{"formula": "Ru2Al3", "sg": "#139", "case": "Os2Al3-type crystal, [1-10] shear loading on (110), cell otherwise free to relax", "xc": "RPBE", "remark": "not checked against measurements", "critical engineering shear strain at the stress peak [%]": 17.5}
{"formula": "freestanding (101)-oriented Hf0.5Zr0.5O2 thin film 8 cation layers thick, cut from the ferroelectric orthorhombic Pca2_1 phase", "case": "polar c axis, layer-by-layer Hf/Zr ordering, OH⁻ and H⁺ adsorbed on the positive and negative faces respectively, each at 1 per 37 Å²", "xc": "HSE06 on r2SCAN+rVV10 geometries", "remark": "not checked against measurements; the bare film is only metastable; sensitive to the arrangement of H", "change in ionization potential relative to the bare film (from the bulk VBM, averaged over both surfaces) [eV]": -0.48}
{"formula": "amorphous phase of InGaZnO4 (3 K/ps quench)", "case": "O atom (neighbours Ga at 1.90 Å (which has 4 O), Ga at 1.91 Å (4 O), In at 2.31 Å (7 O), In at 2.63 Å (5 O); 2.82 Å from the defect) at an O vacancy holding two H (charge 0; as two H on metals; the missing O was bonded to 2 In and 2 Zn; nearest metals In at 2.0 Å, Zn at 2.0 Å, Zn at 2.2 Å, In at 2.7 Å and Ga at 3.3 Å)", "xc": "LAK ΔSCF on r2SCAN geometries", "remark": "not checked against measurements; a learned potential made the glass", "ΔBE(O 1s) relative to the O mean in the defect-free film [eV]": 0.29}
{"formula": "monoclinic Hf0.25Zr0.75O2, space group P21/c, doped with barium (3.12% of cation sites) and containing 1.56% compensating oxygen vacancies", "case": "no applied stress, one SQS realization with cell contents Zr24Hf7BaO63", "xc": "LDA", "remark": "not checked against measurements", "one third of the trace of the optical dielectric tensor": 5.21}
{"formula": "Si", "sg": "Fd-3m", "case": "O on Si's site at the 30° Shockley partial, Burgers vector 1/6⟨112⟩, line along ⟨110⟩, glide plane (111), core structure: glide set, with its core atoms paired along the line, one defect per 15.4 Å of line", "xc": "r2SCAN", "distance between O and its closest neighboring atom at the core, charge 0 [angstrom]": 1.69, "Löwdin atomic charge of O at the dislocation core (defect charge state 0) [e]": -0.78, "separation between the most favourable binding site and the centre of the dislocation core in charge state 0 [angstrom]": 2.3, "excess Voronoi volume, in the undecorated dislocation core, of the lowest-energy site for defect charge 0 [%]": 8.2}
{"formula": "clean Si-Co-Si trilayer-terminated CoSi2(111)", "case": "surface Si atom (bonded to 3 Co and 3 Si, and to N of the adsorbate; level with the adsorbate-free surface's top heavy atom) beside intact adsorbed HNEtMe, surface coverage 0.91 nm⁻²", "xc": "r2SCAN ΔSCF on r2SCAN+rVV10 geometries", "remark": "its lab check passed, but had no case like this", "BE(Si 2p3/2) relative to the Fermi edge with single-line experimental calibration [eV]": 99.44, "Si 2p3/2 core-level shift with respect to the substrate line [eV]": 0.05, "initial-state term of ΔE_B(Si 2p3/2) relative to the substrate line [eV]": 0.09, "final-state term of ΔE_B(Si 2p3/2) relative to the substrate peak [eV]": -0.04}
{"formula": "wurtzite GaN", "case": "Ca incorporated on the Ga sublattice next to Zn incorporated on the Ga sublattice, charge -1, spin 1/2, about Cs symmetry, nucleus: Zn with 4 N at 2.00 to 2.03 Å, part of the defect, 2.03 Å from the atom with the most spin", "xc": "HSE06", "remark": "the isotropic part lacks core polarization", "⁶⁷Zn HFC tensor eigenvalue of least magnitude [MHz]": -16.7, "⁶⁷Zn principal hyperfine coupling constant (intermediate in magnitude) [MHz]": -24.7, "largest-magnitude principal value of the ⁶⁷Zn hyperfine tensor [MHz]": -25.4}
{"formula": "amorphous oxide of In and Zn in the atomic ratio 1:3", "case": "O atom (bonded to 4 Zn; 3.38 Å from the defect) at an O vacancy with one H 3.4 Å away (charge -1; as H on metal; the missing O was bonded to 4 Zn; the metals nearest to the vacant site are In at 1.8 Å, Zn at 1.9 Å, Zn at 1.9 Å, Zn at 2.7 Å and Zn at 3.1 Å)", "xc": "r2SCAN", "remark": "not checked against measurements; a learned potential made the glass; it may ionize in a larger cell; metals trap two of the electrons, and in HSE06 such forms are almost never as stable as charge +1; without the cell's charged background, about 0.2 eV higher per unit of positive charge; with the core hole its sign may differ", "initial-state oxygen 1s core-electron binding energy minus its mean value in the film without defects [eV]": -0.21, "initial-state O 1s core-level shift (CLS) from the same atom's binding energy in the pristine structure [eV]": -0.45}
{"formula": "GeTe", "sg": "#160", "case": "polar rhombohedral structure, in compression along [10-10], other stresses relaxed", "xc": "r2SCAN", "dilatation ΔV/V_0 at an applied compressive strain of 0.8% [%]": -0.4, "dilatation ΔV/V_0 at an applied compressive strain of 2% [%]": -0.7, "dilatation ΔV/V_0 at an applied compressive strain of 4% [%]": -0.9, "dilatation ΔV/V_0 at an applied compressive strain of 6% [%]": -0.8, "dilatation ΔV/V_0 at an applied compressive strain of 8% [%]": 0.0}
{"formula": "La,F-codoped t-Hf0.5Zr0.5O2 (P42/nmc) with 12.5% La on the cation sublattice and 6.25% F on the anion sublattice", "case": "no applied stress, one SQS realization with cell contents Hf14Zr14La4O60F4", "xc": "HSE06", "remark": "the same calculation in r2SCAN+rVV10 missed its lab check; the tetragonal cell is distorted, and is tetragonal only on average", "tr(ε^S)/3 (static, relative)": 25.2, "minimum principal value of the static relative permittivity tensor at fixed strain": 23.0, "intermediate principal static dielectric constant (strain-clamped)": 24.2, "highest principal component of the static clamped-strain permittivity": 28.5}
{"formula": "ZnSe", "sg": "#216", "case": "under (111)[11-2] shear, all other stress components relaxed", "xc": "r2SCAN", "volumetric strain at a shear strain of 21% [%]": -1.3, "volumetric strain at a shear strain of 24.5% [%]": -1.8, "volumetric strain at a shear strain of 28% [%]": -2.3, "volumetric strain at a shear strain of 31.5% [%]": -3.0, "volumetric strain at a shear strain of 35% [%]": -3.7, "volumetric strain at a shear strain of 38.5% [%]": -4.4}
{"formula": "indium on the aluminum site near the interface of a-Al2O3 on a-InGa3Zn2O8", "case": "d = 0.0 Å from interface 2 into a-InGa3Zn2O8, local coordination 4 × O", "xc": "HSE06", "remark": "one site in one model; a metastable level; involves a charge at which the stack's own anions bond to each other; not converged with the cell's size; this method missed its lab check", "thermodynamic transition level ε(+2/+1) relative to the valence band maximum of amorphous InGa3Zn2O8 [eV]": 1.13, "E_CBM(a-InGa3Zn2O8) − ε(+2/+1) [eV]": 1.73, "thermodynamic transition level ε(+2/+1) relative to the valence band maximum of amorphous Al2O3 [eV]": 0.76, "E_CBM(a-Al2O3) − ε(+2/+1) [eV]": 4.68}
{"formula": "the reaction (CH3)2NNH2* → CH3N(CH2)NH2* + H* on Ru(0001) precovered with 5.9 Cl per nm²", "case": "1.02 nm² cell", "xc": "r2SCAN+rVV10//rev-vdW-DF2", "remark": "the same calculation in rev-vdW-DF2 missed its lab check on clean surfaces' barriers; any barrier to entering the layer is left out", "energy of the activated complex relative to the reactant in the gas phase [eV]": -1.17}
{"formula": "SiO2", "case": "knocked-on silicon atom, α-quartz structure, PKA coordinated by 4 O, 180-atom supercell, T = 0 K, recoil direction ~3° from [0001] and 42° from the direction to a bonded neighbor, impact parameter 0.9 Å to the O atom 4.3 Å ahead", "xc": "r2SCAN molecular dynamics", "peak displacement of the struck atom (42.8 eV recoil) [angstrom]": 5.37, "peak displacement of the struck atom (46.9 eV recoil) [angstrom]": 6.52, "peak displacement of the struck atom (51.4 eV recoil) [angstrom]": 7.76}
{"formula": "amorphous In-Ga-Zn oxide (In:Ga:Zn = 2:3:1)", "case": "In atom (bonded to 5 O at 2.06 to 2.32 Å), defect-free, quenched sample 8", "xc": "r2SCAN with semicore states", "remark": "such values missed their lab check, which had only other elements; a learned potential made the glass; the sign means little, as η is near 1", "¹¹⁵In quadrupolar coupling constant C_Q [MHz]": -191}
{"formula": "pristine Mo(110)", "case": "band of the antisymmetric deformation of CH3 bonded to three Mo (2 modes per cell) at the reacting site before the step Me* + H* → CH4 (earlier: CH4 dissociates at a bond to H), cell area 1.1 nm²", "xc": "r2SCAN+rVV10", "remark": "such values missed their lab check in r2SCAN+rVV10", "intensity-weighted centroid of the harmonic frequencies [cm-1]": 1308, "harmonic wavenumber ν̃ of the deuterated analogue (D instead of H) [cm-1]": 958}